{"formula": "zinc-blende GaAs", "sg": "F-43m", "case": "Cl on As's site, charge +1, spin 1/2, about C3v symmetry, nucleus: As with 4 Ga at 2.44 to 2.46 Å, 2.46 Å from the atom with the most spin, mean of 3 alike", "xc": "r²SCAN on HSE06 geometries", "remark": "this charge is never the stable one; the isotropic part lacks core polarization; in a test radical the isotropic part was over 25% off the all-electron value", "isotropic ⁷⁵As hyperfine coupling a [MHz]": 130, "axial ⁷⁵As hyperfine coupling b (A∥ = a + 2b) [MHz]": 14.8}
{"formula": "wurtzite AlN", "sg": "P63mc", "case": "As on N's site, charge +2, spin 1, about Cs symmetry, nucleus: As with 4 Al at 2.31 to 2.49 Å, part of the defect and with the most spin", "xc": "PBEsol on HSE06 geometries", "remark": "the isotropic part lacks core polarization; in a test radical the isotropic part was over 25% off the all-electron value", "isotropic ⁷⁵As hyperfine coupling a [MHz]": 42.0, "axial ⁷⁵As hyperfine coupling b (A∥ = a + 2b) [MHz]": -90.4}
{"formula": "c-Si", "case": "As_{Si}-Zn_{Si}, charge +1, spin 1, about C3v symmetry, nucleus: As with 3 Si at 2.39 Å and 1 Zn at 2.44 Å, part of the defect, 2.44 Å from the atom with the most spin", "xc": "DD-PBE0 on HSE06 geometries", "remark": "the ground state is unsure; probably depends on the cell's size; rough, as it's sensitive to the k-mesh; the isotropic part lacks core polarization", "isotropic ⁷⁵As hyperfine coupling a [MHz]": -15.2, "axial ⁷⁵As hyperfine coupling b (A∥ = a + 2b) [MHz]": -1.56}
{"formula": "α-quartz SiO2", "sg": "P3221, trigonal", "case": "As_{Si}-B_{Si}, charge +1, spin 1/2, about C1 symmetry, nucleus: As with 4 O at 1.66 to 1.68 Å, part of the defect, 3.92 Å from the atom with the most spin", "xc": "PBEsol on HSE06 geometries", "remark": "HSE06, which gave the structure, may spread the hole too far; the isotropic part lacks core polarization; in a test radical the isotropic part was over 25% off the all-electron value", "isotropic ⁷⁵As hyperfine coupling a [MHz]": -9.33, "axial ⁷⁵As hyperfine coupling b (A∥ = a + 2b) [MHz]": -0.06}
{"formula": "β-Si3N4", "case": "As_{N}, charge -1, spin 1/2, on the N site with 3 Si at a mean 1.74 Å, about C1 symmetry, nucleus: As with 3 Si at 2.15 to 2.25 Å, part of the defect, 2.25 Å from the atom with the most spin", "xc": "PBEsol on HSE06 geometries", "remark": "this charge is never the stable one; the isotropic part lacks core polarization; in a test radical the isotropic part was over 25% off the all-electron value", "isotropic ⁷⁵As hyperfine coupling a [MHz]": 11.3, "axial ⁷⁵As hyperfine coupling b (A∥ = a + 2b) [MHz]": 2.37}
{"formula": "4H-SiC", "sg": "P63mc, hexagonal", "case": "As_{Si}-Vac_{Si}, 4H polytype, charge -2, spin 1/2, on the quasi-cubic site of Si and the quasi-cubic site of Si, about C1 symmetry, nucleus: As with 4 C at 1.81 to 1.96 Å, part of the defect, 4.87 Å from the atom with the most spin", "xc": "r²SCAN on HSE06 geometries", "remark": "the isotropic part lacks core polarization; in a test radical the isotropic part was over 25% off the all-electron value", "isotropic ⁷⁵As hyperfine coupling a [MHz]": 3.24, "axial ⁷⁵As hyperfine coupling b (A∥ = a + 2b) [MHz]": 0.78}
{"formula": "monoclinic ZrO2", "sg": "P21/c", "case": "As on Zr's site, charge 0, spin 1/2, about C1 symmetry, nucleus: As with 4 O at 1.78 to 2.15 Å, part of the defect and with the most spin", "xc": "r²SCAN on HSE06 geometries", "remark": "this charge is never the stable one; the isotropic part lacks core polarization; in a test radical the isotropic part was over 25% off the all-electron value", "isotropic ⁷⁵As hyperfine coupling a [MHz]": 4406, "axial ⁷⁵As hyperfine coupling b (A∥ = a + 2b) [MHz]": 89.1}
{"formula": "monoclinic HfO2", "case": "As_{Hf}, charge 0, spin 1/2, about C1 symmetry, nucleus: As with 3 O at 1.79 to 1.81 Å, part of the defect and with the most spin", "xc": "DD-PBE0 on HSE06 geometries", "remark": "this charge is never the stable one; the isotropic part lacks core polarization", "isotropic ⁷⁵As hyperfine coupling a [MHz]": 5003, "axial ⁷⁵As hyperfine coupling b (A∥ = a + 2b) [MHz]": 85.5}
{"formula": "sapphire (Al2O3)", "case": "As_{Al}, charge -3, spin 1/2, about C1 symmetry, nucleus: As with 2 O at 1.99 to 2.01 Å, part of the defect and with the most spin", "xc": "HSE", "remark": "this charge is never the stable one; the isotropic part lacks core polarization; in a test radical the isotropic part was over 25% off the all-electron value", "isotropic ⁷⁵As hyperfine coupling a [MHz]": -122, "axial ⁷⁵As hyperfine coupling b (A∥ = a + 2b) [MHz]": 245}
{"formula": "beta-Ga2O3", "case": "As_{O}, charge +2, spin 1/2, on the O site with 3 Ga at a mean 1.91 Å, about C1 symmetry, nucleus: As with 1 O at 1.83 Å and 2 Ga at 2.31 to 2.48 Å, part of the defect and with the most spin", "xc": "PBEsol on HSE06 geometries", "remark": "this charge is never the stable one; the isotropic part lacks core polarization; in a test radical the isotropic part was over 25% off the all-electron value", "isotropic ⁷⁵As hyperfine coupling a [MHz]": 45.7, "axial ⁷⁵As hyperfine coupling b (A∥ = a + 2b) [MHz]": 212}
{"formula": "wurtzite ZnO", "sg": "P63mc", "case": "As on O's site, charge +1, spin 1, about C1 symmetry, nucleus: As with 4 Zn at 2.35 to 2.47 Å, part of the defect and with the most spin", "xc": "PBEsol on HSE06 geometries", "remark": "the isotropic part lacks core polarization; in a test radical the isotropic part was over 25% off the all-electron value", "isotropic ⁷⁵As hyperfine coupling a [MHz]": -28.4, "axial ⁷⁵As hyperfine coupling b (A∥ = a + 2b) [MHz]": -90.3}